Mg (Fm-3m), neutral Mg vacancy, 36-atom cell, from the pure elements | LAK (remark: doubtful: it includes the strain energy of another functional's geometry) | energy of formation 1.00 eV [lab value: Mg (P63/mmc): vacancy formation energy 0.81 eV (apparent value, linear extrapolation of ideal resistivity, high-temperature electrical resistivity)]
Cd2 S3 Se1 Zn2 (P3m1), neutral Cd vacancy (V$_{\mathrm{Cd}}$) (next to 1 S and 3 Se), pure-element reservoirs, 32-atom supercell | DFT-PBEsol (remark: doubtful) | energy of formation 2.54 eV
Ta4 Zn5 (I4/mmm), neutral Ta vacancy (V$_{\mathrm{Ta}}$), 27-atom host supercell, Ta-rich regime | PET-OMat-S (machine-learned potential) | energy of formation 2.21 eV
S5 Se1 Ti3, neutral Ti vacancy (V$_{\mathrm{Ti}}$) (next to 6 S) in a sheet, pure-element reservoirs, 27-atom supercell | DFT-PBEsol | energy of formation 5.66 eV
Ge3Si3N8 (Pm), neutral Ge vacancy (site 2 of 3), 28-atom cell, from the pure elements | RPBE (remark: doubtful: it includes the strain energy of another functional's geometry) | energy of formation 7.86 eV
Cd1 In4 Mg1 O8 (F$\bar{4}$3m), neutral O vacancy (V$_{\mathrm{O}}$) (next to 1 Cd and 3 In), pure-element reservoirs, 28-atom supercell | DFT-PBEsol | energy of formation 3.65 eV
Ca3 I3 P1 (I4$_{1}$32), neutral interstitial Cu (Cu$_{\mathrm{i}}$), pure-element reservoirs, 28-atom supercell | BLYP (remark: doubtful: it includes the strain energy of another functional's geometry) | energy of formation 2.52 eV
Hf1 O2 (P4$_{2}$/nmc), neutral Hf vacancy (V$_{\mathrm{Hf}}$), biaxially strained by -3% in the (001) plane, supercell of 24 atoms, oxygen-rich | optB86b-vdW (remark: doubtful: it includes the strain energy of another functional's geometry) | energy of formation 5.23 eV
C3 Ge1 Si4 (P$\bar{4}$3m), neutral antisite C on the Si sublattice (C$_{\mathrm{Si}}$), pure-element reservoirs, 32-atom supercell | DFT (LDA) (remark: doubtful: it includes the strain energy of another functional's geometry) | energy of formation 3.69 eV
rock-salt ZrN (Fm$\bar{3}$m), neutral interstitial C (C$_{\mathrm{i}}$), 32-atom host supercell, N-rich regime | r²SCAN+SOC (remark: doubtful: it includes the strain energy of another functional's geometry) | energy of formation 4.03 eV
Y2O3 (R-3c), neutral Y vacancy, 30-atom cell, O-rich | DFT-PBE | energy of formation 4.14 eV
collapsed tetragonal CaFe$_{2}$As$_{2}$, neutral Fe vacancy (V$_{\mathrm{Fe}}$), pure-element reservoirs, 25-atom supercell | DFT-PBEsol | energy of formation 0.37 eV
S3 Se1 W2 (P3m1), neutral antisite Se on the S sublattice (Se$_{\mathrm{S}}$) (site 2 of 3), pure-element reservoirs, 24-atom supercell | DFT (LDA) (remark: doubtful: it includes the strain energy of another functional's geometry) | energy of formation 0.62 eV
jacutingaite (Pt$_{2}$HgSe$_{3}$), neutral Se vacancy (V$_{\mathrm{Se}}$), pure-element reservoirs, 36-atom supercell | MACE-MPA-0 (machine-learned potential) | energy of formation 2.12 eV
Al4 C5 Hf1 Zr1 (R3m), neutral Al vacancy (V$_{\mathrm{Al}}$) (site 3 of 4), pure-element reservoirs, 33-atom supercell | PET-OMat-S (machine-learned potential) | energy of formation 5.94 eV
Al4 As3 P1 (Amm2), neutral antisite P on the As sublattice (P$_{\mathrm{As}}$) (site 2 of 2), pure-element reservoirs, 64-atom supercell | DFT-PBEsol | energy of formation -0.28 eV
stannite-type Cu$_{2}$HgGeS$_{4}$, neutral S vacancy (V$_{\mathrm{S}}$), biaxially strained by +1.5% in the (001) plane, supercell of 32 atoms, pure-element chemical potentials | DFT-PBEsol | energy of formation 1.75 eV
rutile SnO$_{2}$ (P4$_{2}$/mnm), neutral interstitial Li (Li$_{\mathrm{i}}$), 24-atom host supercell, Sn-rich regime | DFT-PBEsol | energy of formation -1.00 eV
scheelite HfGeO$_{4}$, neutral O self-interstitial (O$_{\mathrm{i}}$), pure-element reservoirs, 24-atom supercell | DFT-PBEsol (remark: doubtful: it includes the strain energy of another functional's geometry) | energy of formation 1.96 eV
Cu7 Pd1 (Pmmm), neutral Cu vacancy (V$_{\mathrm{Cu}}$) (site 1 of 4), 32-atom host supercell, Pd-rich regime | DFT-r2SCAN (remark: doubtful: it includes the strain energy of another functional's geometry) | energy of formation 0.97 eV
C6 Si5 Sn1 (P3m1), neutral antisite Si on the Sn sublattice (Si$_{\mathrm{Sn}}$), pure-element reservoirs, 48-atom supercell | DFT (LDA) (remark: doubtful: it includes the strain energy of another functional's geometry) | energy of formation -3.44 eV
vacancy-ordered double perovskite Rb$_{2}$PtI$_{6}$, neutral antisite I on the Pt sublattice (I$_{\mathrm{Pt}}$), pure-element reservoirs, 36-atom supercell | DFT-PBEsol (remark: doubtful) | energy of formation 1.73 eV
InGa4AlN6 (P3m1), neutral N vacancy (site 4 of 6), 36-atom cell, from the pure elements | PET-OMat-S (machine-learned potential) | energy of formation 2.84 eV
S1 Se1 Ti1 (P3m1), neutral Ti vacancy (V$_{\mathrm{Ti}}$), pure-element reservoirs, 27-atom supercell | PET-OMat-S (machine-learned potential) (remark: doubtful: it includes the strain energy of another functional's geometry) | energy of formation 5.63 eV
Mo2 Se3 Te1 (P3m1), neutral antisite Se on the Te sublattice (Se$_{\mathrm{Te}}$), biaxially strained by -1.5% in the (0001) plane, supercell of 24 atoms, pure-element chemical potentials | vdW-DF-cx (remark: doubtful: it includes the strain energy of another functional's geometry) | energy of formation -1.05 eV
Cr1 O3 (Ama2), neutral Cr vacancy (V$_{\mathrm{Cr}}$), 32-atom host supercell, O-rich regime | DFT (LDA) (remark: doubtful: it includes the strain energy of another functional's geometry) | energy of formation 2.57 eV
Al2 Li1 Na1 Se4 (C222$_{1}$), neutral interstitial F (F$_{\mathrm{i}}$), pure-element reservoirs, 32-atom supercell | SevenNet-l3i5 (machine-learned potential) | energy of formation -3.55 eV
Al1 N2 Sc1 (R3m), neutral Sc vacancy (V$_{\mathrm{Sc}}$), pure-element reservoirs, 28-atom supercell | SCAN (remark: doubtful: it includes the strain energy of another functional's geometry) | energy of formation 9.16 eV
Mg4 O7 Zn3 (C2/m), neutral Zn vacancy (V$_{\mathrm{Zn}}$) (site 2 of 2), pure-element reservoirs, 56-atom supercell | r²SCAN+D4 (remark: doubtful: it includes the strain energy of another functional's geometry) | energy of formation 4.79 eV
Pd1 Pt1 Te4 (P2$_{1}$/c), neutral Pt vacancy (V$_{\mathrm{Pt}}$), pure-element reservoirs, 24-atom supercell | DFT-r2SCAN (remark: doubtful: it includes the strain energy of another functional's geometry) | energy of formation 0.86 eV
θ-Al$_{2}$Cu (I4/mcm), neutral Al vacancy (V$_{\mathrm{Al}}$), 24-atom host supercell, Al-rich regime | DFT-PBEsol | energy of formation 1.49 eV
Mo1 Nb1 S2 Se2 (P$\bar{6}$m2), neutral Mo vacancy (V$_{\mathrm{Mo}}$), pure-element reservoirs, 24-atom supercell | r²SCAN+D3(BJ) | energy of formation 5.50 eV